WC predicts that AlCs2CuI6 [#225] has a computed electronic band gap of 0.0 eV.
GW (G0W0@PBE) predicts that h-BN [#194] has a computed electronic band gap of 4.9 eV. In the lab, BN (P63/mmc) shows a band gap of 6.0 eV (hexagonal (α-BN), approximate).